InGaZnO4 (R3m) with Ta on 25% of the In sites (3.1×10²¹ cm⁻³), crystal with Ga and Zn in separate layers, periodic array of neutral dopants, at the undoped r2SCAN lattice, no spin-orbit coupling / HSE06 on r2SCAN geometries (remark: not checked against measurements) / mean energy of the second-lowest minority-spin Ta d level in the conduction band (above the valence band edge) 6.19 eV / bottom of the second-lowest minority-spin Ta d level in the conduction band (above the valence band edge) 5.89 eV / top of the second-lowest minority-spin Ta d level in the conduction band (above the valence band edge) 6.56 eV / filling of the second-lowest minority-spin Ta d level in the conduction band 0.0 % / share on Ta of the second-lowest minority-spin Ta d level in the conduction band 54 %
Ta-substituted InGaZnO₄ (R3m, 25% of the Ga sublattice, 3.1×10²¹ cm⁻³), crystal with separate Ga and Zn layers, neutral dopants in a periodic supercell, undoped r2SCAN lattice parameters, without SOC / HSE06 on r2SCAN geometries (remark: not checked against measurements; dopant states pin the Fermi level, so the carrier count is an estimate) / mean energy of the second-lowest minority-spin Ta d level in the conduction band (above the valence band edge) 5.92 eV / bottom of the second-lowest minority-spin Ta d level in the conduction band (above the valence band edge) 5.68 eV / top of the second-lowest minority-spin Ta d level in the conduction band (above the valence band edge) 6.27 eV / filling of the second-lowest minority-spin Ta d level in the conduction band 0.0 % / share on Ta of the second-lowest minority-spin Ta d level in the conduction band 66 %